DFT results

Within r²SCAN ΔSCF, a substitutional Sb atom paired with an O interstitial in Ge-I (at the measured lattice, charge +1, atom: Ge with 1 O at 1.79 Å, 2 Ge at 2.41 to 2.42 Å and 1 Sb at 2.60 Å, 1.8 Å from the defect) (remark: such values missed their lab check; one k-point can split like atoms by about 0.3 eV) is found to have an initial-state Ge 2p binding-energy shift with respect to the pristine crystal of 0.44 eV and a final-state contribution to the Ge 2p core-level shift relative to the perfect crystal of 0.22 eV.